Simulation summary

HSEsol run on TiMo4S8Se2, 2D form (remark: doubtful) finished: electron affinity (EA) = 5.71 eV